Calculated properties

compound & space group & system & functional & result \\
\hline
rocksalt SrTe & - & -1% uniaxial strain parallel to [001] & PW91 & average volume per atom 37.5 Å3/atom \\
orthorhombic HfPtSi (hafnium platinum silicide) & Pnma, No. 62 & - & PBEsol & Hill-averaged shear modulus G$_H$ 111.4 GPa; VRH-averaged elastic modulus E 283.9 GPa; ν (Hill average) 0.274; polycrystalline longitudinal sound velocity 5.037 km s⁻¹; aggregate shear-wave velocity V$_S$ 2.809 km s⁻¹; Debye temperature derived from elastic moduli 371.5 K \\